Computed values

* AuGeBi in P3m1: HSE06 (remark: doubtful: it includes the strain energy of another functional's geometry) energy of formation 0.14 eV per atom
* V₂CuSi in Ama2, No. 40: r2SCAN energy of formation -0.15 eV per atom
* Au2In2SnSb in R3m: HSE06 energy of formation -0.12 eV per atom
* Ga₄P₃Bi in I4̄2m, No. 121: PBEsol+D3(BJ) energy of formation -0.19 eV per atom
* CaPdCl₄ in I4/mcm, No. 140: PBEsol energy of formation -1.45 eV per atom
* Hf2OBr5 in I4/mmm: WC energy of formation -1.83 eV per atom
* ordered In₀.₂Ga₀.₈As₀.₂P₀.₂Sb₀.₆ in P1, No. 1: MS2 (remark: doubtful: it includes the strain energy of another functional's geometry) energy of formation -0.16 eV per atom
* Zr2S3Se in Pm: N12 (remark: doubtful: it includes the strain energy of another functional's geometry) energy of formation -1.39 eV per atom
* Ti₃MoIn₂ in Cmmm, No. 65: r²SCAN+SOC energy of formation -0.26 eV per atom
* IrRuRh₄Ni₂Al₈ in Imm2, No. 44: vdW-DF-cx (remark: doubtful: it includes the strain energy of another functional's geometry) energy of formation -0.88 eV per atom
* PdNiSi2 in P4mm: r2SCAN energy of formation -0.39 eV per atom
* YZn₂O₆ in P3̄1m, No. 162: r2SCAN energy of formation -1.13 eV per atom
* TiSiC₂ in R3m, No. 160, R3m-ordered, unlike-pair fraction 38%: PET-OMAD-S (machine-learned potential) energy of formation -0.09 eV per atom
* Hf₄NiP in P4/mcc, No. 124: PBEsol energy of formation -0.69 eV per atom
* AlB₄N₅ in I4̄, No. 82: PBEsol energy of formation -1.24 eV per atom
* NaLi₂MoF₆ in R3̄, No. 148: MS1 (remark: doubtful: it includes the strain energy of another functional's geometry) energy of formation -2.68 eV per atom
* V₆MoFe in P4/mmm, No. 123: MACE-MPA-0 (machine-learned potential) energy of formation -0.08 eV per atom
* Co₄Al₃Ni₃ in P3m1, No. 156: HSE06 energy of formation -0.12 eV per atom
* Ni₁₂AlP₃ in P4/mmm, No. 123: r2SCAN energy of formation -0.30 eV per atom
* Mg3Cu4Al in I4/mmm: r²SCAN+SOC energy of formation -0.13 eV per atom
* ordered Cd₀.₅Mg₀.₅S₀.₅Te₀.₅ in I4̄m2, No. 119: PBEsol energy of formation -0.71 eV per atom
* RbKCu2H4 in F-43m: LDA energy of formation -0.21 eV per atom
* CaAlF₆ in Fm3̄m, No. 225: PET-MAD-S 1.6 (machine-learned potential) energy of formation -3.43 eV per atom
* ZrPdSn in Pnma, No. 62: PET-OMAD-S (machine-learned potential) energy of formation -0.75 eV per atom
* Hf₂MoCoIr₂Si₃ in Amm2, No. 38: PBEsol energy of formation -0.89 eV per atom
* Cs₂TcFCl₅ in I4mm, No. 107: SevenNet-0 (machine-learned potential) energy of formation -1.60 eV per atom
* Mo4Ir3Ni3 in P3m1: r2SCAN (remark: doubtful) energy of formation 0.10 eV per atom
* CuCd₂InSe₄ in Cm, No. 8: SOGGA energy of formation -0.42 eV per atom
* ordered Hf₀.₂₅Zr₀.₇₅Co in Pmmm, No. 47: LDA (remark: doubtful: it includes the strain energy of another functional's geometry) energy of formation -0.36 eV per atom
* SnFe₃ in Pm3̄m, No. 221: SevenNet-0 (machine-learned potential) energy of formation -0.01 eV per atom
* BaSrIn2P2 in P-3m1: HSE06 (remark: doubtful: it includes the strain energy of another functional's geometry) energy of formation -0.71 eV per atom
* iron distannide in Fddd, No. 70: SevenNet-0 (machine-learned potential) energy of formation -0.03 eV per atom